We ran HSE06 on r2SCAN geometries on an O atom (bonded to 4 In at 2.16 to 2.32 Å) in amorphous In-Ga-Zn oxide (In:Ga:Zn = 3:2:1) (defect-free, quenched sample 8) (remark: such values missed their lab check; a learned potential made the glass; the sign means little, as η is near 1) and found that its quadrupole coupling C_Q of ¹⁷O is 3.18 MHz. We ran LAK on r2SCAN geometries on an O atom (bonded to 3 Ga; 3.29 Å from the defect) at interstitial H (charge -1; as a hydroxyl; nearest metals Ga at 2.5 Å, Ga at 2.5 Å, Ga at 2.8 Å, Ga at 2.9 Å and Ga at 3.1 Å) in amorphous Ga2O3 (remark: such values missed their lab check; a learned potential made the glass; metals trap two of the electrons) and found that its quadrupole coupling C_Q of ¹⁷O is 5.52 MHz. We ran HSE06 ΔSCF on r2SCAN+rVV10 geometries on an Al atom (bonded to H and 2 C, and to O of the surface) of intact adsorbed AlHMe2 on amorphous HfO2 with 6.7 OH per nm² (coverage 0.84 per nm²) (remark: its lab check passed, but had no case like this; one small patch, and a learned potential made the glass; its calibration, in a metal, may not carry over) and found that its core-level Al 2p3/2 binding energy (from the vacuum level of the adsorbate-free surface, calibrated to one measured line) is 76.97 eV. We ran HSE06 on P_In point defect near the interface of a coherent In0.5Ga0.5As epilayer on InP(001) (3.8 Å into the InP from interface 1, at a site bonded to 4 P) (remark: one site in one model) and found that its net spin moment (charge state +1) is 1 μB, its length of the P atom's shortest bond, to P (charge state +1) is 2.272 Å, its intrinsic atomic orbital (IAO) charge of the P atom (charge state +1) is 0.28 e and its largest Hirshfeld spin of one atom, on P (charge state +1) is 0.32 μB. When an O atom (bonded to 2 In and 2 Zn at 1.89 to 2.21 Å) in a-In-Zn-O (cation ratio In:Zn = 2:1) (defect-free, quenched sample 4) is calculated with r2SCAN (remark: such values missed their lab check; a learned potential made the glass), the quadrupole coupling C_Q of ¹⁷O is -2.03 MHz and the field-gradient asymmetry η is 0.73. We ran r2SCAN ΔSCF on r2SCAN+rVV10 geometries on a C atom (in C2H5Al; bonded to 3 H and Al) of reacted AlMe3 (split into C2H5Al (on Ta), H (on Ta) and CH3 (on Ta)) on bare Ta(110) (coverage 0.81 per nm²) (remark: not checked against measurements; other products may be lower) and found that its initial-state part of the C 1s shift (relative to C bonded to 3 H and Al in gaseous AlMe3, after adding the adsorbate-free surface's work function) is 0.97 eV. We ran DD-PBE0 on HSE06 geometries on lithium substituting for aluminum (Li_Al) in wurtzite aluminium nitride (charge +1, spin 3/2, about C3v symmetry, nucleus: N with 3 Al at 1.87 Å and 1 Li at 2.01 Å, 3.28 Å from the atom with the most spin) and found that its isotropic ¹⁴N hyperfine coupling a is 4.96 MHz, its axial ¹⁴N hyperfine coupling b (A∥ = a + 2b) is 3.26 MHz, its quadrupole coupling eQVzz/h of ¹⁴N is 1.26 MHz and its net spin on the atom (in its Voronoi cell) is 0.239 electrons. When OH(ads) on CH2CHCH2-precovered Rh(211) with a CH2CHCH2 areal density of 2.8 × 10^14 cm⁻² (1.07 nm² cell) is calculated with RPBE//rev-vdW-DF2 (remark: the same calculation in rev-vdW-DF2 missed its lab check on clean surfaces), the formation energy (against H2O(g) and H2(g)) is 0.34 eV and the change in adsorption energy from the clean surface (positive if weaker) is 0.54 eV. We ran RPBE//rev-vdW-DF2 on C2H4/Ir(100) (remark: the same calculation in rev-vdW-DF2 missed its lab check on binding energies) and found that its harmonic free energy of adsorption at 10 Pa (200 °C) is 0.31 eV, its harmonic free energy of adsorption at 10 Pa (300 °C) is 0.55 eV and its harmonic free energy of adsorption at 10 Pa (400 °C) is 0.80 eV. We ran r2SCAN+rVV10 on an unsupported 6-cation-layer Hf0.5Zr0.5O2 (110) slab cleaved from the tetragonal P42/nmc phase (indexed on a 3.6 × 3.6 × 5.2 Å cell, Hf and Zr in alternate planes, with 1 × (3 O replaced by 2 N) on each face per 26 Å² cell) (remark: not checked against measurements; it may have no barrier to the lower form; only metastable; the k-mesh can miss a band edge) and found that its ionisation energy (face with the lower vacuum level) is 5.24 eV, its electron affinity (face with the higher vacuum level) is 4.33 eV, its electron affinity (face with the lower vacuum level) is 2.69 eV and its computed band gap (counting any surface states) is 2.5 eV. When a Zn atom (bonded to 4 O; 3.07 Å from the defect) at interstitial H (charge +1; as a hydroxyl; nearest metals Zn at 2.3 Å, Ga at 2.5 Å, Ga at 2.6 Å, In at 2.6 Å and In at 2.9 Å) in amorphous In-Ga-Zn oxide (In:Ga:Zn = 2:1:3) is calculated with LAK on r2SCAN geometries (remark: such values missed their lab check; a learned potential made the glass), the quadrupole coupling C_Q of ⁶⁷Zn is 14.7 MHz. We ran rev-vdW-DF2 on an ordered monolayer of the phosphonic acid C18H39O3P (R-PO(OH)2 → RPO3* + H2, R = octadecyl) on bare (111)-oriented aluminum surface (3.63 molecules per nm², 1 per cell) (remark: this kind of calculation missed its lab check) and found that its monolayer thickness (from the uncoated surface's top atom to the molecules', not counting H) is 18.3 Å. When tetragonal (P4mm) PbTiO3(001) sandwiched between short-circuited Rh(001) electrodes (16 cation planes thick, ending in TiO2 below and PbO above, fcc Rh strained to fit the film, abrupt single-domain model, polarized toward the top interface, planes counted from the interface that the polarization points away from) is calculated with r2SCAN+rVV10 (remark: not checked against measurements), the out-of-plane polar cation-anion offset in cation plane 1 is 0.32 Å, the out-of-plane polar cation-anion offset in cation plane 2 is 0.45 Å, the out-of-plane polar cation-anion offset in cation plane 3 is 0.34 Å, the out-of-plane polar cation-anion offset in cation plane 4 is 0.47 Å, the out-of-plane polar cation-anion offset in cation plane 5 is 0.34 Å and the out-of-plane polar cation-anion offset in cation plane 6 is 0.47 Å. When AlCl3* → AlCl2* + Cl* on Br-precovered, Al-terminated Al3Ta(110) (7.2 Br/nm²) (1.4 nm² cell) is calculated with RPBE//rev-vdW-DF2 (remark: the layer has a lower arrangement that the search missed; the surface itself rearranges; may include a further rebuilding of the surface; any barrier to entering the layer is left out), the energy of the transition state relative to the gas-phase reactant is 0.86 eV. We ran PBEsol + transition-state theory with r2SCAN vibrations on tungsten silicide in No. 139 (0.2 at.% excess Si) (remark: the same calculation in r2SCAN missed its lab check on diffusion in compounds; may not be converged with the cell's size; a lower path may exist) and found that its Arrhenius activation energy at 300 °C of the net-transport (not tracer) diffusivity of Si (along c) is 4.20 eV, its log10 of the net-transport (not tracer) diffusivity of Si in cm²/s at 100 °C (along c) is -56.1, its log10 of the net-transport (not tracer) diffusivity of Si in cm²/s at 300 °C (along c) is -36.3 and its log10 of the net-transport (not tracer) diffusivity of Si in cm²/s at 400 °C (along c) is -30.8. When O diffusion along the metastable form of the coincidence interface of Mo(110) with two sheets of graphene (matched at 16:22 surface cells, rotated by 6.2°, graphene strained by -0.1% and -2.6%) is calculated with RPBE+D4 (remark: the same calculation in r2SCAN missed its lab check; an idealized interface; some host atoms leave their sites in the lowest form; its electronic state is unsure; its dispersion energy is unsure; the clean interface may be only metastable), the migration barrier of the interstitial O (along [-111]) is 1.58 eV and the migration barrier of the interstitial O (along [1-12]) is 1.58 eV. When Fe on Ga's site next to Mg on Ga's site in wurtzite GaN in P63mc (in its lowest form at each charge) is calculated with r2SCAN (remark: not checked against measurements), the transition level above valence band (0/-1) is 0.57 eV, the pressure coefficient of the transition level's height above the valence band (0/-1) is 7 meV/GPa and the pressure coefficient of the transition level's depth below the conduction band (0/-1) is 28 meV/GPa. We ran r2SCAN+rVV10 on the reaction Zn-O + HCl → Zn-Cl + H-O of one molecule with one Zn-O bond in non-crystalline ZnSnO3 (at one 2.01 Å bond picked for a low transition state, with the attacked Zn bonded to 4 O, and the leaving O to 2 Sn and 1 Zn at angles of 98° and 132° to the bond) (remark: this method missed its lab check on reaction energies; a learned potential made the glass; other bonds change too; the search is unsure in glasses with a metal; the molecule falls apart with no barrier; includes a lasting rearrangement of the glass) and found that its free energy of reaction (each gas at 1 bar, 25 °C) is 0.57 eV, its free energy of reaction (each gas at 1 bar, 400 °C) is 1.17 eV and its free energy of reaction (each gas at 1 bar, 900 °C) is 1.96 eV. When Ga on Zr's site next to La on Zr's site in monoclinic ZrO2 in P21/c (charge -2, atom: Ga with 6 O at 1.89 to 2.18 Å, part of the defect) is calculated with HSE06 ΔSCF on r2SCAN geometries (remark: such values missed their lab check, which had only other elements), the core-level Ga 2p binding-energy shift (relative to Ga on Zr's site at charge -1) is -0.32 eV. When the band of the antisymmetric deformation of GeH3 bonded to Ge (4 modes per cell) at the reacting site after the step Ge2H6(g) → GeH3* + GeH3* (at two bonded surface atoms (bare Ge and bare Ge)) on otherwise H-terminated Si(110) (1.3 nm² cell) is calculated with PBEsol (remark: not checked against measurements; the product may have lower forms), the infrared intensity (per cell, field normal to the surface) is 4.1 km/mol. We ran ωB97M-V/SMD//B3LYP-D4 with no outer waters and a literature proton hydration energy on the loss of one H⁺ and 3 H2O from [Pb(C2H7NO)(H2O)4]²⁺ to give [Pb(C2H7NO)(OH)]⁺ in aqueous solution (ligand, in any protonation state: ethanolamine) (remark: this method missed its lab check; the method's mean absolute error on like measurements is 4.1 log units) and found that its pKa at 25 °C is 4.4 and its standard Gibbs energy of reaction at 25 °C is 25.1 kJ/mol. When an O atom (bonded to 2 In and 2 Ga; 3.39 Å from the defect) at an O vacancy (charge +2; the missing O was bonded to 3 In and 1 Ga; nearest metals In at 2.4 Å, In at 2.5 Å, Ga at 2.7 Å, In at 2.7 Å and Ga at 3.2 Å) in a-In-Ga-O (cation ratio In:Ga = 1:1) is calculated with LAK on r2SCAN geometries (remark: such values missed their lab check; a learned potential made the glass; the structure isn't a minimum in HSE06; the sign means little, as η is near 1), the quadrupole coupling C_Q of ¹⁷O is -2.79 MHz. When magnesium substituting for silicon (Mg_Si) in hafnon (hafnium(IV) silicate) is calculated with DD-RSH-CAM, the distance from the Mg atom to its nearest neighbour, O (charge +2) is 1.84 Å, the displacement of the Mg atom from the lattice site (charge +2) is 1.67 Å, the distance from the Mg atom to its nearest neighbour, O (charge +1) is 1.81 Å, the displacement of the Mg atom from the lattice site (charge +1) is 1.57 Å, the distance from the Mg atom to its nearest neighbour, O (charge -1) is 1.81 Å and the displacement of the Mg atom from the lattice site (charge -1) is 0.20 Å. We ran r2SCAN+rVV10 on one Ne atom in non-crystalline La2Si2O7 (at one cell's lowest site, centred 2.39 Å from the nearest atom of the undisturbed glass, closest contact Ne to O 2.57 Å) (remark: not checked against measurements; a learned potential made the glass) and found that its solution energy (from the free gas, negative if bound) is 0.12 eV and its zero-point correction to the solution energy is 0.03 eV. When Al(CH3CH(CH2)CH3)2(CH3O) adsorbed on Al-terminated D023-ZrAl3(110) is calculated with rev-vdW-DF2 (remark: this method missed its lab check on binding energies; some starts fell apart, so it may be short-lived), the harmonic free energy of adsorption at 10 Pa (200 °C) is -0.66 eV, the harmonic free energy of adsorption at 10 Pa (300 °C) is -0.35 eV and the harmonic free energy of adsorption at 10 Pa (400 °C) is -0.03 eV. When the reaction O-MoCl4* + MeOH → O-MoCl3(OMe)* + HCl (co-reactant's ligand exchange; following O-H* + MoCl5 → O-MoCl4* + HCl; the grafted Mo is bonded to one O of the surface) on α-cristobalite SiO2(101) with 4.9 single silanols per nm² (1.63 nm² cell) is calculated with HSE06-D3(BJ)//r2SCAN+rVV10 with a ωB97M-V cluster correction (remark: r2SCAN+rVV10 missed its lab check on barriers; the path ends above the lowest product, and the step's own rise may be far lower; the saddle may be that of another motion), the overall barrier (largest rise from any state to a later one, desorption included) is 1.25 eV. We ran HSE06 on r2SCAN+rVV10 geometries on polar orthorhombic (Pca21) HfO2 with Y on 3.12% of the cation sites and V on 3.12% of the cation sites (stress-free, one quasi-random Hf30YVO64 cell, uniform polarization reversal through the tetragonal structure) (remark: the tetragonal structure is distorted) and found that its computed band gap (at the transition state) is 3.6 eV. When an isolated Al adatom on the bare MgO(100) surface is calculated with PBEsol (remark: the same calculation in r2SCAN+rVV10 missed its lab check on metal adatoms), the adsorption energy from the free atom (negative if bound) is -1.405 eV. We ran RPBE at r2SCAN's lattice on an oxygen substitutional next to an arsenic substitutional (O_C–As_C) in carbon in No. 227 (charge +1, Cs symmetry) and found that its mean distance from O to 2 C neighbours (for the defect's O) is 1.420 Å. We ran binary-encounter-Bethe (BEB) theory on G0W0 levels//ωB97X-D3(BJ) on gaseous GeMe2I2 (name: diiododimethylgermane) (remark: not checked against measurements) and found that its total electron-impact ionization cross section at 70 eV is 20.8 Å², its total electron-impact ionization cross section at 100 eV is 19.2 Å², its total electron-impact ionization cross section at 200 eV is 14.2 Å², its total electron-impact ionization cross section at 500 eV is 7.84 Å² and its total electron-impact ionization cross section at 1000 eV is 4.64 Å². When the etch step I(g) → I (on its neighbour Ge), with the surface's Ge-Ge (the named bond) parted, and Ge-H formed (the first reaction of I• near the Ge-Ge dimer bond of (*Ge)2(*GeH)GeI) on Ge(100)-(2×1), with one H on each dimer atom (1.28 nm² cell) is calculated with transition-state theory on rev-vdW-DF2//r2SCAN+rVV10 (remark: r2SCAN+rVV10 missed its lab check on barriers; a barrierless path may exist; another bond may react more easily; semilocal DFT tends to lower or remove radicals' barriers), the log10 of the rate constant of crossing the barrier in s⁻¹ (from the adsorbed state, 25 °C) is 9.1, the log10 of the rate constant of crossing the barrier in s⁻¹ (from the adsorbed state, 250 °C) is 10.6 and the log10 of the rate constant of crossing the barrier in s⁻¹ (from the adsorbed state, 600 °C) is 11.3. When the reaction Sc(Me-amd)3(g) + SiH3N(CH3)2(g) → ScSi(s) + CH3NCH2(g) + 3 C2H4(g) + 6 HCN(g) + 13/2 H2(g) (Me-amd: N,N'-dimethylacetamidinate) is calculated with ωB97M-V with measured sublimation enthalpies and rev-vdW-DF2's formation energy of the solid (remark: this method missed its lab check), the reaction enthalpy at 298 K is 13.67 eV.